First-principles data

monoclinic La$_{15}$GdO$_{24}$ [#5], (21-1) surface, outermost layer O, subsurface 2 O, from the bulk band edges by HSE06 → electron affinity 0.97 eV
tetragonal Ba$_{4}$TiSb$_{4}$ [#137], niobium dopant on a titanium site (Nb$_{\mathrm{Ti}}$) by HSE06 → trap level E$_{t}$ − E$_{v}$ (+/0) 0.92 eV, trap depth E$_{c}$ − E$_{t}$ (+/0) 0.17 eV
MgCd3Te4 [I-42m], In on Cd's site, site 2b at 0 0 0.5 by r2SCAN+rVV10 with HSE06 band edges (remark: further charges may be stable) → number of unpaired electrons in the +1 charge state 0.00, number of unpaired electrons in the 0 charge state 1
PtS2 [R-3m], Pt vacancy by r2SCAN+rVV10 with HSE06 band edges → spectral width of the emission at room temperature (h⁺ capture, initial q = -1) 0.25 eV